Computed values

KCrS [P4/nmm]; r2SCAN; V/N 22.1 Å^3/atom
Na$_{2}$Sr$_{2}$Hg [I4/mmm]; r2SCAN; transparency bandwidth above the lowest plasmon energy 0.00 eV; width of the energy window where the principal components of Re ε differ in sign 0.00 eV; metric chroma (C*) 10; CIELAB L* 89; a* value 1; CIE b* 10
HgAsO$_{3}$ [P-31m]; r2SCAN+rVV10; net magnetic moment μ 0.00 μB/atom
Cd$_{7}$Te$_{6}$I$_{2}$ [P-4m2]; r2SCAN+rVV10; effective hole mass m$_{h}$* along the direction of largest mass 6.54 mₑ; VB1–VB2 splitting at the VBM 0.00 eV; minimum energy separation to the next conduction band for states near the CBM 0.70 eV; smallest energy separation to the next band among states near the valence band maximum 0.00 eV; mean conduction-band effective mass parallel to the layers 0.13 mₑ